First-principles data

When Y,F-codoped polar orthorhombic HfO2 (Pca2₁) with Y on 6.25% of cation sites and F on 3.12% of anion sites (stress-free, one Hf30Y2O62F2 SQS, homogeneous ferroelectric reversal along the tetragonal-mediated path) is calculated with GGA-PBEsol (remark: the same calculation in r2SCAN+rVV10 missed its lab check; the tetragonal structure is distorted; real films switch at far lower fields), the intrinsic coercive field from the maximum slope of the switching path, forward is 17.6 MV/cm and the intrinsic coercive field from max. dE/dP along the path, backward switching is 15.9 MV/cm.

When polar orthorhombic (Pca21) HfO2 with Mg on 3.12% of the cation sites and compensating vacancies on 1.56% of the O sites ((001) thin film, in-plane biaxial strain +1%, one Hf31MgO63 quasirandom supercell, homogeneous ferroelectric switching along the Pbcm path in which O²⁻ penetrates the cation planes) is calculated with r²SCAN (remark: the same calculation in r2SCAN+rVV10 missed its lab check; real films switch at far lower fields), the intrinsic coercive field from the maximum slope of the switching path, forward is 18.1 MV/cm and the intrinsic coercive field from max. dE/dP along the path, backward switching is 18.1 MV/cm.

When polar o-HfO2 with 12.5% of the cations replaced by Te (zero stress, single Hf28Te4O64 SQS, homogeneous polarization switching via Pbcm, O ions crossing the cation planes) is calculated with GGA-PBEsol (remark: the same calculation in r2SCAN+rVV10 missed its lab check; real films switch at far lower fields), the intrinsic coercive field from the maximum slope of the switching path, forward is 19.5 MV/cm and the intrinsic coercive field from max. dE/dP along the path, backward switching is 19.9 MV/cm.

We ran r2SCAN+rVV10 on polar o-ZrO2 with 3.12% of the cations replaced by Ce (zero stress, single Zr31CeO64 SQS, homogeneous polarization switching via Pbcm, O ions crossing the cation planes) (remark: this method missed its lab check; real films switch at far lower fields) and found that its intrinsic coercive field from the maximum slope of the switching path, forward is 13.4 MV/cm and its intrinsic coercive field from max. dE/dP along the path, backward switching is 13.4 MV/cm.

When polar orthorhombic (Pca21) ZrO2 with Mg on 3.12% of the cation sites and compensating vacancies on 1.56% of the O sites ((111) thin film, in-plane biaxial strain -2%, one Zr31MgO63 quasirandom supercell, homogeneous ferroelectric switching along the Pbcm path in which O²⁻ penetrates the cation planes) is calculated with r²SCAN (remark: the same calculation in r2SCAN+rVV10 missed its lab check; real films switch at far lower fields), the intrinsic coercive field from the maximum slope of the switching path, forward is 13.5 MV/cm and the intrinsic coercive field from max. dE/dP along the path, backward switching is 14.0 MV/cm.

When polar orthorhombic (Pca21) HfO2 with Zr on 75% of the cation sites, with the dopants filling adjacent cation planes in turn, normal to the polar phase's b axis (stress-free, Zr24Hf8O64 cell, uniform polarization reversal with oxygen crossing the cation planes, through Pbcm) is calculated with GGA-PBEsol (remark: the same calculation in r2SCAN+rVV10 missed its lab check; real films switch at far lower fields), the intrinsic coercive field from the maximum slope of the switching path, forward is 15.3 MV/cm and the intrinsic coercive field from max. dE/dP along the path, backward switching is 15.3 MV/cm.

When polar orthorhombic (Pca21) Hf0.5Zr0.5O2 with Dy on 12.5% of the cation sites and compensating vacancies on 3.12% of the O sites (zero stress, single Hf14Zr14Dy4O62 SQS, homogeneous polarization switching via Pbcm, O ions crossing the cation planes) is calculated with GGA-PBEsol (remark: the same calculation in r2SCAN+rVV10 missed its lab check; real films switch at far lower fields), the intrinsic coercive field from the maximum slope of the switching path, forward is 21.8 MV/cm and the intrinsic coercive field from max. dE/dP along the path, backward switching is 28.4 MV/cm.

We ran LDA on polar orthorhombic (Pca21) ZrO2 with Gd on 6.25% of the cation sites and compensating vacancies on 1.56% of the O sites ((001)-oriented film at -2% epitaxial strain, biaxial, one Zr30Gd2O63 special quasirandom structure, uniform switching in which polar layers become spacers and vice versa) (remark: the same calculation in r2SCAN+rVV10 missed its lab check; real films switch at far lower fields) and found that its intrinsic coercive field from the maximum slope of the switching path, forward is 10.2 MV/cm and its intrinsic coercive field from max. dE/dP along the path, backward switching is 5.5 MV/cm.

We ran GGA-PBEsol on polar orthorhombic (Pca21) ZrO2 with Ca on 3.12% of the cation sites and compensating vacancies on 1.56% of the O sites ((111)-oriented film at -2% epitaxial strain, biaxial, one Zr31CaO63 special quasirandom structure, uniform switching in which polar layers become spacers and vice versa) (remark: the same calculation in r2SCAN+rVV10 missed its lab check; real films switch at far lower fields) and found that its intrinsic coercive field from the maximum slope of the switching path, forward is 7.9 MV/cm and its intrinsic coercive field from max. dE/dP along the path, backward switching is 4.9 MV/cm.

When layered Sr-doped Pca2₁ HfO2, Sr on 6.25% of cation sites filling adjacent cation planes ⊥ b in turn, with compensating vacancies on 3.12% of O sites (polar–spacer layer exchange pathway, uniform ferroelectric switching in a Hf30Sr2O62 supercell at zero stress) is calculated with r²SCAN (remark: the same calculation in r2SCAN+rVV10 missed its lab check; real films switch at far lower fields), the intrinsic coercive field from the maximum slope of the switching path, forward is 16.2 MV/cm and the intrinsic coercive field from max. dE/dP along the path, backward switching is 11.6 MV/cm.

When polar orthorhombic HfO2 (space group Pca2_1) with 12.5% of the cations replaced by Sc and 12.5% by Nb (stress-free, one Hf24Sc4Nb4O64 SQS, homogeneous ferroelectric reversal along the tetragonal-mediated path) is calculated with r2SCAN+rVV10 (remark: this method missed its lab check; real films switch at far lower fields), the intrinsic coercive field from the maximum slope of the switching path, forward is 15.0 MV/cm and the intrinsic coercive field from max. dE/dP along the path, backward switching is 16.7 MV/cm.

When polar orthorhombic (Pca21) ZrO2 with Ni on 3.12% of the cation sites and compensating vacancies on 1.56% of the O sites (stress-free, one Zr31NiO63 SQS, homogeneous ferroelectric reversal along the tetragonal-mediated path) is calculated with r2SCAN+rVV10 (remark: this method missed its lab check; probably an upper bound; real films switch at far lower fields), the intrinsic coercive field from the maximum slope of the switching path, forward is 10.4 MV/cm and the intrinsic coercive field from max. dE/dP along the path, backward switching is 8.9 MV/cm.

When Mg/Si co-substituted wurtzite GaN with cation-site fractions of 12.5% Mg and 12.5% Si (zero stress, one Ga36Mg6Si6N48 SQS supercell, coherent switching path through the planar layered-hexagonal structure) is calculated with r²SCAN (remark: the same calculation in r2SCAN+rVV10 missed its lab check; real films switch at far lower fields), the intrinsic coercive field from the maximum slope of the switching path, forward is 43.3 MV/cm and the intrinsic coercive field from max. dE/dP along the path, backward switching is 43.1 MV/cm.

We ran r2SCAN+rVV10 on polar orthorhombic (Pca21) HfO2 with Bi on 6.25% of the cation sites and compensating vacancies on 1.56% of the O sites (stress-free, one Hf30Bi2O63 SQS, homogeneous ferroelectric reversal along the tetragonal-mediated path) (remark: this method missed its lab check; the tetragonal structure is distorted; real films switch at far lower fields) and found that its intrinsic coercive field from the maximum slope of the switching path, forward is 16.9 MV/cm and its intrinsic coercive field from max. dE/dP along the path, backward switching is 11.9 MV/cm.

We ran LDA on polar orthorhombic (Pca21) HfO2 with Er on 6.25% of the cation sites and compensating vacancies on 1.56% of the O sites (stress-free, one Hf30Er2O63 SQS, homogeneous ferroelectric reversal along the tetragonal-mediated path) (remark: the same calculation in r2SCAN+rVV10 missed its lab check; the tetragonal structure is distorted; real films switch at far lower fields) and found that its intrinsic coercive field from the maximum slope of the switching path, forward is 17.1 MV/cm and its intrinsic coercive field from max. dE/dP along the path, backward switching is 12.7 MV/cm.

We ran GGA-PBEsol on polar orthorhombic (Pca21) ZrO2 with Ca on 3.12% of the cation sites and Mo on 3.12% of the cation sites (stress-free, one quasi-random Zr30CaMoO64 cell, uniform polarization reversal with oxygen crossing the cation planes, through Pbcm) (remark: the same calculation in r2SCAN+rVV10 missed its lab check; real films switch at far lower fields) and found that its intrinsic coercive field from the maximum slope of the switching path, forward is 14.9 MV/cm and its intrinsic coercive field from max. dE/dP along the path, backward switching is 15.5 MV/cm.

We ran r²SCAN on polar orthorhombic (Pca21) ZrO2 with Y on 6.25% of the cation sites and compensating vacancies on 1.56% of the O sites ((111) film at +2% biaxial strain, one quasi-random Zr30Y2O63 cell, uniform polarization reversal with the polar and spacer layers swapping roles) (remark: the same calculation in r2SCAN+rVV10 missed its lab check; real films switch at far lower fields) and found that its intrinsic coercive field from the maximum slope of the switching path, forward is 4.6 MV/cm and its intrinsic coercive field from max. dE/dP along the path, backward switching is 2.6 MV/cm.

When polar orthorhombic (Pca21) ZrO2 with Sr on 3.12% of the cation sites and compensating vacancies on 1.56% of the O sites ((001) layer under equibiaxial strain of -2%, one Zr31SrO63 special quasi-random cell, domain-wall-free polarization reversal through the tetragonal phase) is calculated with GGA-PBEsol (remark: the same calculation in r2SCAN+rVV10 missed its lab check; real films switch at far lower fields), the intrinsic coercive field from the maximum slope of the switching path, forward is 8.5 MV/cm and the intrinsic coercive field from max. dE/dP along the path, backward switching is 5.4 MV/cm.

When Mg/Ta co-substituted wurtzite AlN with cation-site fractions of 16.7% Mg and 8.33% Ta ((0001)-oriented film at +3% epitaxial strain, biaxial, one Al36Mg8Ta4N48 special quasirandom structure, uniform switching through the hexagonal layered (h-BN-type) phase) is calculated with r²SCAN (remark: the same calculation in r2SCAN+rVV10 missed its lab check; real films switch at far lower fields), the intrinsic coercive field from the maximum slope of the switching path, forward is 15.8 MV/cm and the intrinsic coercive field from max. dE/dP along the path, backward switching is 14.4 MV/cm.

When polar orthorhombic ZrO2 (space group Pca2_1) with 3.12% of the cations replaced by Sc and 3.12% by Nb (stress-free, one Zr30ScNbO64 SQS, homogeneous ferroelectric reversal along the tetragonal-mediated path) is calculated with r²SCAN (remark: the same calculation in r2SCAN+rVV10 missed its lab check; real films switch at far lower fields), the intrinsic coercive field from the maximum slope of the switching path, forward is 9.9 MV/cm and the intrinsic coercive field from max. dE/dP along the path, backward switching is 10.0 MV/cm.

When vacancy-compensated, anion-doped Pca2₁ HfO2 with N on 6.25% of anion sites and 3.12% of O sites empty (polar–spacer layer exchange pathway, uniform ferroelectric switching in a Hf32O58N4 supercell at zero stress) is calculated with r²SCAN (remark: the same calculation in r2SCAN+rVV10 missed its lab check; real films switch at far lower fields), the intrinsic coercive field from the maximum slope of the switching path, forward is 9.4 MV/cm and the intrinsic coercive field from max. dE/dP along the path, backward switching is 7.1 MV/cm.

We ran r²SCAN on wurtzite Al0.67Sc0.33N containing 16.7 at.% gadolinium relative to total cations (zero stress, one Al24Sc16Gd8N48 SQS supercell, coherent switching path through the planar layered-hexagonal structure) (remark: the same calculation in r2SCAN+rVV10 missed its lab check; real films switch at far lower fields) and found that its intrinsic coercive field from the maximum slope of the switching path, forward is 14.0 MV/cm and its intrinsic coercive field from max. dE/dP along the path, backward switching is 14.8 MV/cm.

We ran GGA-PBEsol on polar o-ZrO2 with 6.25% of the cations replaced by Si ((001) layer under equibiaxial strain of -1%, one Zr30Si2O64 special quasi-random cell, domain-wall-free polarization reversal through the tetragonal phase) (remark: the same calculation in r2SCAN+rVV10 missed its lab check; real films switch at far lower fields) and found that its intrinsic coercive field from the maximum slope of the switching path, forward is 7.8 MV/cm and its intrinsic coercive field from max. dE/dP along the path, backward switching is 14.4 MV/cm.

When wurtzite Al0.67Sc0.33N with Ca on 2.08% of the cation sites and O on 2.08% of the anion sites (stress-free, one quasi-random Al31Sc16CaN47O cell, uniform polarization reversal through the layered hexagonal structure) is calculated with GGA-PBEsol (remark: the same calculation in r2SCAN+rVV10 missed its lab check; real films switch at far lower fields), the intrinsic coercive field from the maximum slope of the switching path, forward is 8.7 MV/cm and the intrinsic coercive field from max. dE/dP along the path, backward switching is 9.0 MV/cm.

When polar orthorhombic HfO2 (space group Pca2_1) with 3.12% of the cations replaced by Lu and 3.12% by Nb (zero stress, single Hf30LuNbO64 SQS, homogeneous polarization switching via Pbcm, O ions crossing the cation planes) is calculated with r²SCAN (remark: the same calculation in r2SCAN+rVV10 missed its lab check; real films switch at far lower fields), the intrinsic coercive field from the maximum slope of the switching path, forward is 19.1 MV/cm and the intrinsic coercive field from max. dE/dP along the path, backward switching is 19.4 MV/cm.

When wurtzite Al0.67Sc0.33N containing 16.7 at.% boron relative to total cations ((0001)-oriented film at -1% epitaxial strain, biaxial, one Al24Sc16B8N48 special quasirandom structure, uniform switching through the hexagonal layered (h-BN-type) phase) is calculated with LDA (remark: the same calculation in r2SCAN+rVV10 missed its lab check; real films switch at far lower fields), the intrinsic coercive field from the maximum slope of the switching path, forward is 34.0 MV/cm and the intrinsic coercive field from max. dE/dP along the path, backward switching is 21.4 MV/cm.

We ran r²SCAN on polar orthorhombic (Pca21) HfO2 with Nd on 12.5% of the cation sites and compensating vacancies on 3.12% of the O sites (stress-free, one quasi-random Hf28Nd4O62 cell, uniform polarization reversal with oxygen crossing the cation planes, through Pbcm) (remark: the same calculation in r2SCAN+rVV10 missed its lab check; the polar phase is strongly distorted; includes an atom's hop to another site; real films switch at far lower fields) and found that its intrinsic coercive field from the maximum slope of the switching path, forward is 16.8 MV/cm and its intrinsic coercive field from max. dE/dP along the path, backward switching is 18.4 MV/cm.

We ran r²SCAN on polar orthorhombic (Pca21) Hf0.5Zr0.5O2 with Ca on 3.12% of the cation sites and compensating vacancies on 1.56% of the O sites ((111) layer under equibiaxial strain of -2%, one Zr16Hf15CaO63 special quasi-random cell, domain-wall-free polarization reversal through the tetragonal phase) (remark: the same calculation in r2SCAN+rVV10 missed its lab check; the tetragonal structure is distorted; real films switch at far lower fields) and found that its intrinsic coercive field from the maximum slope of the switching path, forward is 8.6 MV/cm and its intrinsic coercive field from max. dE/dP along the path, backward switching is 7.1 MV/cm.

We ran r²SCAN on wurtzite GaN containing 8.33 at.% lutetium relative to total cations ((0001)-oriented film at +3% epitaxial strain, biaxial, one Ga44Lu4N48 special quasirandom structure, uniform switching through the hexagonal layered (h-BN-type) phase) (remark: the same calculation in r2SCAN+rVV10 missed its lab check; real films switch at far lower fields) and found that its intrinsic coercive field from the maximum slope of the switching path, forward is 31.1 MV/cm and its intrinsic coercive field from max. dE/dP along the path, backward switching is 31.1 MV/cm.

When wurtzite Al0.75Sc0.25N with O on 12.5% of the anion sites and compensating vacancies on 4.17% of the cation sites (stress-free, one quasi-random Al34Sc12N42O6 cell, uniform polarization reversal through the layered hexagonal structure) is calculated with GGA-PBEsol (remark: the same calculation in r2SCAN+rVV10 missed its lab check; real films switch at far lower fields), the intrinsic coercive field from the maximum slope of the switching path, forward is 14.9 MV/cm and the intrinsic coercive field from max. dE/dP along the path, backward switching is 12.2 MV/cm.

We ran GGA-PBEsol on polar orthorhombic (Pca21) HfO2 with Y on 6.25% of the cation sites and compensating vacancies on 1.56% of the O sites (zero stress, single Hf30Y2O63 SQS, homogeneous polarization switching via Pbcm, O ions crossing the cation planes) (remark: the same calculation in r2SCAN+rVV10 missed its lab check; real films switch at far lower fields) and found that its intrinsic coercive field from the maximum slope of the switching path, forward is 19.0 MV/cm and its intrinsic coercive field from max. dE/dP along the path, backward switching is 18.4 MV/cm.

When HfO2 (polar orthorhombic, Pca2_1) with Zr on 25% of cation sites, dopants filling adjacent cation planes in turn, the planes perpendicular to the orthorhombic c axis of the polar phase (tetragonal-phase-mediated homogeneous ferroelectric switching, Hf24Zr8O64 supercell, zero external stress) is calculated with LDA (remark: the same calculation in r2SCAN+rVV10 missed its lab check; real films switch at far lower fields), the intrinsic coercive field from the maximum slope of the switching path, forward is 17.0 MV/cm and the intrinsic coercive field from max. dE/dP along the path, backward switching is 17.0 MV/cm.